{"formula": "CaZrSb", "sg": "I4/mmm", "xc": "RPA on RPBE's orbitals, for r2SCAN's lowest face", "γ_RPA [J m⁻²]": 0.58}
{"formula": "B2 AlIr", "xc": "RPA on RPBE's orbitals, for r2SCAN's lowest face", "γ_RPA [J m⁻²]": 2.19}
{"formula": "Ru₃Si", "sg": "P4/mmm, #123", "xc": "RPA on RPBE's orbitals, for r2SCAN's lowest face", "γ_RPA [J m⁻²]": 2.51}
{"formula": "LuBi2O4Cl", "sg": "P4/mmm", "xc": "RPA on RPBE's orbitals, for r2SCAN's lowest face", "γ_RPA [J m⁻²]": 0.49}
{"formula": "ordered InAs₀.₇₅P₀.₂₅", "sg": "Pmm2, #25", "xc": "RPA on RPBE's orbitals, for r2SCAN+rVV10's lowest face", "γ_RPA [J m⁻²]": 0.70}
{"formula": "CuEr₄Pd₃", "sg": "Pmm2, #25", "xc": "RPA on RPBE's orbitals, for r2SCAN's lowest face", "γ_RPA [J m⁻²]": 1.26}
{"formula": "Sr2Ca2P2O", "sg": "I4/mmm", "xc": "RPA on RPBE's orbitals, for r2SCAN+rVV10's lowest face", "γ_RPA [J m⁻²]": 0.64}
{"formula": "LiN2", "sg": "P63/mmc", "xc": "RPA on RPBE's orbitals, for r2SCAN+rVV10's lowest face", "γ_RPA [J m⁻²]": 0.46}
{"formula": "chalcopyrite As₂BeSi", "sg": "I-42d, #122", "xc": "RPA on RPBE's orbitals, for r2SCAN's lowest face", "γ_RPA [J m⁻²]": 1.18}
{"formula": "half-Heusler IrSbZr", "xc": "RPA on RPBE's orbitals, for r2SCAN's lowest face", "γ_RPA [J m⁻²]": 1.98}
{"formula": "zinc blende MgTe", "xc": "RPA on RPBE's orbitals, for r2SCAN+rVV10's lowest face", "γ_RPA [J m⁻²]": 0.44}
{"formula": "MgZnTi2O6", "sg": "R3", "xc": "RPA on RPBE's orbitals, for r2SCAN+rVV10's lowest face", "γ_RPA [J m⁻²]": 0.99}
{"formula": "Dy2RhAl4Si2", "sg": "I4/mmm", "xc": "RPA on RPBE's orbitals, for r2SCAN's lowest face", "γ_RPA [J m⁻²]": 1.29}
{"formula": "ErFO", "sg": "R-3m, #166", "xc": "RPA on RPBE's orbitals, for r2SCAN's lowest face", "γ_RPA [J m⁻²]": 0.56}
{"formula": "Al₂GaZr", "sg": "I4/mmm, #139", "xc": "RPA on RPBE's orbitals, for r2SCAN's lowest face", "γ_RPA [J m⁻²]": 1.64}
{"formula": "GeNbSb", "sg": "P4/nmm, #129", "xc": "RPA on RPBE's orbitals, for r2SCAN's lowest face", "γ_RPA [J m⁻²]": 1.23}
{"formula": "Zr2GaSi", "sg": "Amm2", "xc": "RPA on RPBE's orbitals, for r2SCAN's lowest face", "γ_RPA [J m⁻²]": 1.95}
{"formula": "ordered Hf₀.₅Ti₀.₅C", "sg": "R-3m, #166", "xc": "RPA on RPBE's orbitals, for r2SCAN+rVV10's lowest face", "γ_RPA [J m⁻²]": 2.03}
{"formula": "B₂BaPd₈Y", "sg": "P6/mmm, #191", "xc": "RPA on RPBE's orbitals, for r2SCAN's lowest face", "γ_RPA [J m⁻²]": 1.38}
{"formula": "Al₂Pd₃", "sg": "I4/mmm, #139", "xc": "RPA on RPBE's orbitals, for r2SCAN's lowest face", "γ_RPA [J m⁻²]": 1.67}
{"formula": "Mo2N", "sg": "I41/amd", "xc": "RPA on RPBE's orbitals, for r2SCAN's lowest face", "γ_RPA [J m⁻²]": 2.17}
{"formula": "AcB6", "sg": "Pm-3m", "xc": "RPA on RPBE's orbitals, for r2SCAN's lowest face", "γ_RPA [J m⁻²]": 1.67}
{"formula": "CrB-type BNb", "sg": "Cmcm, #63", "xc": "RPA on RPBE's orbitals, for r2SCAN+rVV10's lowest face", "γ_RPA [J m⁻²]": 3.45}
{"formula": "fluorite-type CoSi2", "sg": "Fm-3m", "xc": "RPA on RPBE's orbitals, for r2SCAN's lowest face", "γ_RPA [J m⁻²]": 1.74}
{"formula": "Hf₂OZr₂", "sg": "P4/mmm, #123", "xc": "RPA on RPBE's orbitals, for r2SCAN+rVV10's lowest face", "γ_RPA [J m⁻²]": 1.80}
{"formula": "LiCoAs", "sg": "P4/nmm", "xc": "RPA on RPBE's orbitals, for r2SCAN+rVV10's lowest face", "γ_RPA [J m⁻²]": 0.55}
{"formula": "Al₃Pd₂Sm", "sg": "P6/mmm, #191", "xc": "RPA on RPBE's orbitals, for r2SCAN's lowest face", "γ_RPA [J m⁻²]": 1.65}
{"formula": "AlHfZn₂", "sg": "P4/mmm, #123", "xc": "RPA on RPBE's orbitals, for r2SCAN's lowest face", "γ_RPA [J m⁻²]": 1.87}
{"formula": "AsGa", "xc": "RPA on RPBE's orbitals, for r2SCAN's lowest face", "γ_RPA [J m⁻²]": 0.86}
{"formula": "PdTa", "sg": "P4/nmm, #129", "xc": "RPA on RPBE's orbitals, for r2SCAN's lowest face", "γ_RPA [J m⁻²]": 2.36}
{"formula": "Ni₄Si", "sg": "I4/m, #87", "xc": "RPA on RPBE's orbitals, for r2SCAN's lowest face", "γ_RPA [J m⁻²]": 2.11}
{"formula": "NSc₂", "sg": "R-3m, #166", "xc": "RPA on RPBE's orbitals, for r2SCAN's lowest face", "γ_RPA [J m⁻²]": 1.44}